Calculated properties

* GeHfO4 (space group P21/m): PBEsol shortest O–neighbor distance in the first coordination shell 1.733 Å, longest center-to-vertex distance in the O coordination polyhedron 2.120 Å
* Ni2GeSi (space group Pmn21): PET-OMat-S (machine-learned potential) isotropic shear modulus μ (Hill approximation) 57.07 GPa, isotropic Young's modulus in the Voigt–Reuss–Hill (VRH) scheme 151.8 GPa